{"compound": "Ta2PtPd", "space_group": "Cmmm", "system": "+1.5% biaxial strain in the (001) plane", "method": "DFT-HSE06", "wavenumber of the lowest-lying optical phonon at the Brillouin zone centre (negative if imaginary) [cm^-1]": 53.32}
{"compound": "titanium aluminum nitride TiAlN2", "space_group": "#141", "method": "DFT-PBEsol", "wavenumber of the lowest-lying optical phonon at the Brillouin zone centre (negative if imaginary) [cm^-1]": 239.5, "ab-plane electron-phonon resistivity at 300 K [micro-ohm cm]": 11.45, "e-ph resistivity at 300 K (I ∥ c) [micro-ohm cm]": 39.73, "electron-phonon coupling constant λ": 0.405, "conduction-electron mean free path at 300 K [nm]": 9.613}
{"compound": "W2Co3Al intermetallic", "space_group": "#65", "system": "ε_biax = -3.6% in the (001) plane, all other strains zero", "method": "DFT-r2SCAN", "wavenumber of the lowest-lying optical phonon at the Brillouin zone centre (negative if imaginary) [cm^-1]": 75.79}
{"compound": "Ba4Zr3PbO12", "space_group": "Im-3m", "method": "DFT-r2SCAN", "remark": "doubtful: two programs disagree under PBEsol", "wavenumber of the lowest-lying optical phonon at the Brillouin zone centre (negative if imaginary) [cm^-1]": 51.64}
{"compound": "hexagonal molybdenum(IV) telluride", "system": "shear strain of +1.5% between the [1-100] and [0001] directions", "method": "rVV10", "wavenumber of the lowest-lying optical phonon at the Brillouin zone centre (negative if imaginary) [cm^-1]": 21.79}
{"compound": "SrTiPt intermetallic", "space_group": "#129", "method": "DFT-PBEsol", "wavenumber of the lowest-lying optical phonon at the Brillouin zone centre (negative if imaginary) [cm^-1]": 77.96, "ab-plane electron-phonon resistivity at 300 K [micro-ohm cm]": 21.05, "e-ph resistivity at 300 K (I ∥ c) [micro-ohm cm]": 178.9, "electron-phonon coupling constant λ": 0.289, "conduction-electron mean free path at 300 K [nm]": 5.799}
{"compound": "Sr4O3", "space_group": "P-43m", "method": "DFT-r2SCAN", "wavenumber of the lowest-lying optical phonon at the Brillouin zone centre (negative if imaginary) [cm^-1]": 106.2, "mean κ_lat (T = 300 K) [W/(m K)]": 10.59, "average κ_L at 300 K (isotopically pure) [W/(m K)]": 10.66}
{"compound": "ordered AlP0.25As0.25Sb0.5", "space_group": "#160", "method": "PET-MAD-S 1.6 (machine-learned potential)", "wavenumber of the lowest-lying optical phonon at the Brillouin zone centre (negative if imaginary) [cm^-1]": 46.38}
{"compound": "Pd2Tl3 intermetallic", "space_group": "#164", "method": "DFT-PBEsol", "wavenumber of the lowest-lying optical phonon at the Brillouin zone centre (negative if imaginary) [cm^-1]": 62.17}
{"compound": "AlSiS3", "space_group": "P-31m", "method": "PET-OMat-S+D3(BJ) (machine-learned potential)", "wavenumber of the lowest-lying optical phonon at the Brillouin zone centre (negative if imaginary) [cm^-1]": 140.3}
{"compound": "niobium zinc silicide NbZn2Si", "space_group": "#123", "method": "SevenNet-l3i5 (machine-learned potential)", "remark": "doubtful: it relaxed to a cell whose proportions differ from the given one's by over 8%", "wavenumber of the lowest-lying optical phonon at the Brillouin zone centre (negative if imaginary) [cm^-1]": 137.8}
{"compound": "SnSi3", "space_group": "P2/m", "method": "DFT-PBEsol", "wavenumber of the lowest-lying optical phonon at the Brillouin zone centre (negative if imaginary) [cm^-1]": 43.57, "mean κ_lat (T = 300 K) [W/(m K)]": 29.36, "average κ_L at 300 K (isotopically pure) [W/(m K)]": 31.76}
{"compound": "ordered Cd0.25Hg0.25Zn0.5S", "space_group": "#160", "method": "DFT-PBEsol", "wavenumber of the lowest-lying optical phonon at the Brillouin zone centre (negative if imaginary) [cm^-1]": 26.96}
{"compound": "Ga5PAs4", "space_group": "R3m", "method": "DFT-r2SCAN", "wavenumber of the lowest-lying optical phonon at the Brillouin zone centre (negative if imaginary) [cm^-1]": 47.71, "mean κ_lat (T = 300 K) [W/(m K)]": 34.08, "lattice contribution to the thermal conductivity normal to the c axis at 300 K [W/(m K)]": 37.43, "average κ_L at 300 K (isotopically pure) [W/(m K)]": 34.83, "experiment": "GaP0.2As0.8 (alloy, F-43m): thermal conductivity 0.2 W/(cm K) (polycrystal, 273 K, Te-, Se- or Si-doped, n = 2-4e18 cm-3)"}
{"compound": "TaAu5 intermetallic", "space_group": "#12", "system": "ε_biax = +3% in the (001) plane, all other strains zero", "method": "DFT-r2SCAN", "wavenumber of the lowest-lying optical phonon at the Brillouin zone centre (negative if imaginary) [cm^-1]": 14.60}
{"compound": "ordered Cd0.4Zn0.6S0.4Se0.6", "space_group": "#44", "method": "MACE-MPA-0 (machine-learned potential)", "wavenumber of the lowest-lying optical phonon at the Brillouin zone centre (negative if imaginary) [cm^-1]": 31.60}
{"compound": "Hf2TiRu3Fe3Pb3", "space_group": "#44", "method": "SevenNet-0 (machine-learned potential)", "wavenumber of the lowest-lying optical phonon at the Brillouin zone centre (negative if imaginary) [cm^-1]": -66.06}
{"compound": "tetragonal molybdenum digermanide", "system": "-1.6% [001] uniaxial strain", "method": "SevenNet-0 (machine-learned potential)", "wavenumber of the lowest-lying optical phonon at the Brillouin zone centre (negative if imaginary) [cm^-1]": 106.0}
{"compound": "TiPtCu4 intermetallic", "space_group": "#216", "method": "DFT-HSE06", "wavenumber of the lowest-lying optical phonon at the Brillouin zone centre (negative if imaginary) [cm^-1]": 65.51}
{"compound": "KSbS2", "space_group": "#164", "method": "DFT (LDA)", "wavenumber of the lowest-lying optical phonon at the Brillouin zone centre (negative if imaginary) [cm^-1]": 59.22}
{"compound": "MnRhPtAl intermetallic", "space_group": "#216", "method": "PET-OMat-S (machine-learned potential)", "wavenumber of the lowest-lying optical phonon at the Brillouin zone centre (negative if imaginary) [cm^-1]": 135.3}
{"compound": "lanthanum lutetium indium nitride La5LuIn2N2", "space_group": "#139", "method": "HISS", "wavenumber of the lowest-lying optical phonon at the Brillouin zone centre (negative if imaginary) [cm^-1]": 37.63}
{"compound": "Ga4SnBi2Se", "space_group": "I-42m", "method": "DFT-PBEsol", "wavenumber of the lowest-lying optical phonon at the Brillouin zone centre (negative if imaginary) [cm^-1]": 36.94}
{"compound": "BaAu2GeTe4", "space_group": "#23", "method": "DFT-r2SCAN", "wavenumber of the lowest-lying optical phonon at the Brillouin zone centre (negative if imaginary) [cm^-1]": 16.87}